Formula & Case & Theory & Remark & d_min(Al–Se) for Al with CN = 4 [Å] & Longest Al–Se contact around Al in 4-fold coordination [Å] & d_min(Al–Se) for Al with CN = 6 [Å] & Longest Al–Se contact around Al in 6-fold coordination [Å] \\
\hline
single-layer Al₂Se₃ with an α-In₂Se₃-type structure & relaxed from a polar start, fourfold metal below and sixfold above & r²SCAN+rVV10 & not checked against measurements & 2.30 & 2.43 & 2.48 & 2.68 \\